DFT results

MnCrPt6 in P4/mmm was studied in HSE12s (remark: doubtful: it includes the strain energy of another functional's geometry), where its MnPt3–CrPt3 mixing energy (Pm-3m endmembers as reference) equals -9.867 meV atom⁻¹.